First-principles data

When the gas-phase reaction WCl5 + B(OH)(OSiH3)2 → W(OB(OSiH3)2)Cl4 + HCl (second reactant: a molecular model of boron's hydroxyl; surface modeled: silica) is calculated with ωB97X-D3(BJ), the new W–O bond length in the first product is 1.80 angstrom, the W-O Mayer BO (bond formed, product 1) is 1.24, the q_Hirshfeld(W) in product 1 is 0.61 e, the H-Cl distance (new bond, second product) is 1.28 angstrom and the Mayer bond order (MBO) of the newly formed H–Cl bond in the second product is 0.99.